| Compound | Case | Functional | ΔZPE of reaction (separated reactants → product) [eV] |
|---|---|---|---|
| bare silicon (001) wafer surface, 2×1 reconstructed | reaction SiCl2(g) → SiCl2* (addition to dangling bonds; the Si atom bridges the two sites) at the two atoms of one dimer (bare Si and bare Si), 2.36 nm² cell | r2SCAN+rVV10 | 0.07 |